Calculated properties

DD-RSH-CAM with spin-orbit coupling gives KBrF6 (F-43m) a computed E_gap of 8.40 eV. HSE predicts that Tl2GeTe3 (Pnma) has a computed E_gap of 0.74 eV. r2SCAN+rVV10 predicts that ordered HfSe1.5S1.5 (Pm) has a computed E_gap of 0.63 eV. HSE predicts that YInTe2 (R3m) has a computed E_gap of 0.32 eV. DD-r2SCANH with spin-orbit coupling predicts that Ag7ZrF15 (Cm) has a computed E_gap of 1.33 eV. HSE gives TlGa4AsP4 (R3m) a computed E_gap of 0.59 eV. HSE predicts that InNbI8 (Cmcm) has a computed E_gap of 1.48 eV. DD-r2SCANH with spin-orbit coupling predicts that PaO2F (R-3m) has a computed E_gap of 4.77 eV. HSE gives AlMoO4 (C2/m) a computed E_gap of 2.17 eV. HSE gives FeSiS3 (R3c) a computed E_gap of 2.65 eV. HSE gives ZnIn2Te2Se2 (C2) a computed E_gap of 1.48 eV. DD-r2SCANH with spin-orbit coupling predicts that Ba2MgF6 (I4/mmm) has a computed E_gap of 11.88 eV. HSE gives cubic antiperovskite Ca3SbN a computed E_gap of 1.10 eV. HSE predicts that BaLa2Cl8 (C2/m) has a computed E_gap of 5.58 eV. r2SCAN+rVV10 predicts that NbI4 (P-1) (non-spin-polarized) has a computed E_gap of 0.35 eV. r2SCAN+U gives Rb2FeO3 (Ama2) a computed E_gap of 0.99 eV. HSE gives Ho5O5Br3Cl2 (P4/nmm) (remark: 4f levels left out) a computed E_gap of 5.65 eV. HSE gives CuBeGaSe3 (Cm) a computed E_gap of 1.78 eV. an optimally tuned hybrid gives CaSi2B2O8 (P21/c) a computed E_gap of 9.75 eV. r²SCAN gives Sc5Ta4N7 (R-3m) (no spin) a computed E_gap of 0.00 eV. GGA-PBE predicts that LaAuAs2 (P4/nmm) has a computed E_gap of 0.00 eV. HSE gives NbOI3 (C2) a computed E_gap of 1.53 eV. r²SCAN gives CuNiO2 (I41/amd) a computed E_gap of 0.87 eV. In experiments on CuNiO2 (phase not stated), the band gap is 2.4 eV (sol-gel film, grain size 115 nm). DD-RSH-CAM with spin-orbit coupling predicts that Ba2NCl (R-3m) has a computed E_gap of 2.57 eV.